First-principles data

## tetragonal Mn2Sb (manganese antimonide) (P4/nmm, tetragonal), (100) slab, 3.9 Å slab
PBEsol results
remark: not the ground state
magnetic moment: 2.25 μB per atom

## hexagonal Ir-Rh-Co compound IrRh2Co9 (P-62m, hexagonal)
revPBE results
magnetic moment: 1.43 μB per atom

## rhombohedral CrPI (R3m, rhombohedral), 2D form, N = 2 layers
rev-vdW-DF2 results
magnetic moment: 0.67 μB per atom

## V2MnFe (P4/mmm), (110) surface, 4.0 Å film
PBEsol results
magnetic moment: 0.08 μB per atom

## antiperovskite Mn3GaC
AM05 results
magnetic moment: 0.83 μB per atom
observed: saturation moment per atom = 0.852 μB (cubic perovskite, ferromagnetic cubic phase)

## rock-salt HoBi
PBE results
magnetic moment: 1.94 μB per atom

## Mn2ZnAl (P4/mmm), (110) surface, 7.7 Å film
PBEsol results
magnetic moment: 1.31 μB per atom

## orthorhombic VPd3Ni2Si3 (vanadium palladium nickel silicide) (Amm2, orthorhombic)
PBE results
magnetic moment: 0.14 μB per atom

## Ni-Fe compound NiFe, thin film exposing the (001) face, t_film ≈ 9 Å, surface ∥ parent {10-10}_hex, Mn replacing the outermost Fe
PBEsol results
magnetic moment: 1.84 μB per atom

## monoclinic CoC2N2S2 (C2/m, monoclinic), 2D form, N = 3 layers
r2SCANh results
magnetic moment: 0.43 μB per atom

## GdFeO3-type SrRuO3, (001) slab, 11.2 Å slab
PBE results
magnetic moment: 0.39 μB per atom

## monoclinic Zr2SnMoTe8 (zirconium tin molybdenum telluride) (P2/m, monoclinic)
rVV10 results
remark: not the ground state
magnetic moment: 0.07 μB per atom

## L12 Ni3Fe (Pm-3m), (111) surface, 4.1 Å film
vdW-DF-C09 results
magnetic moment: 1.19 μB per atom

## B2 FeRh (Pm-3m, cubic)
PBEsol results
magnetic moment: 2.11 μB per atom
observed: saturation moment per atom = 1.85 μB (CsCl-type, polycrystal, 52.0 at.% Rh; high-temperature ferromagnetic phase, extrapolated to 0 K, magnetization)

## monoclinic CoPAs2Cl2 (C2, monoclinic), 2D form, layer count 1
LDA results
magnetic moment: 0.17 μB per atom

## VCrPt4 (C2/m)
PBE results
remark: not the ground state
magnetic moment: 0.22 μB per atom

## rhombohedral CuCrS2 (copper chromium sulfide) (R3m, rhombohedral), (11-20) slab, 3.5 Å slab
r2SCAN results
magnetic moment: 0.75 μB per atom

## tetragonal CrS2 (chromium sulfide) (I-42d, tetragonal), (110) slab, 9.0 Å slab
LDA results
magnetic moment: 0.66 μB per atom

## CoZn (P63/mmc)
WC results
magnetic moment: 0.68 μB per atom

## trigonal Al-Fe-Co compound AlFe2Co3 (P-3m1, trigonal)
PBEsol results
magnetic moment: 1.60 μB per atom

## Sr2MnO4 (I4/mmm), (001) surface, 18.8 Å film
PBE results
remark: not the ground state
magnetic moment: 0.43 μB per atom

## IrCo, (001) film, about 9 Å thick ({311} on the underlying cubic axes)
PBEsol results
remark: doubtful
magnetic moment: 0.74 μB per atom

## VCr2O6 (P42/mnm), (001) surface, 4.3 Å film
rSCAN results
magnetic moment: 0.56 μB per atom

## monoclinic Fe-Co-Ni compound Fe3CoNi4 (Pm, monoclinic)
PBE results
magnetic moment: 1.47 μB per atom

## L12 Fe3Pt, (111) slab, 6.5 Å slab
vdW-DF-cx results
magnetic moment: 2.28 μB per atom

## orthorhombic FeNiB2 (iron nickel boride) (Amm2, orthorhombic)
PBEsol results
magnetic moment: 0.23 μB per atom

## tetragonal Co-Ni-Al compound Co2NiAl (I4/mmm, tetragonal), (100) slab, 5.3 Å slab
PBE results
magnetic moment: 0.81 μB per atom

## rhombohedral FeBiSbTe4 (R3m, rhombohedral), 2D form, layer count 1
optB88-vdW results
magnetic moment: 0.57 μB per atom

## rhombohedral AgCrS2 (silver chromium sulfide) (R3m, rhombohedral), (11-20) slab, 6.9 Å slab
vdW-DF-cx results
magnetic moment: 0.75 μB per atom

## orthorhombic VOCl (Pmmn, orthorhombic), 2D form, N = 2 layers
HSE06 results
magnetic moment: 0.67 μB per atom

## AlB2-type CrB2, (11-20) slab, 5.9 Å slab
PBEsol results
magnetic moment: 0.12 μB per atom

## orthorhombic CoAs (cobalt arsenide) (Pnma, orthorhombic), (001) slab, 5.9 Å slab
PBE results
magnetic moment: 0.00 μB per atom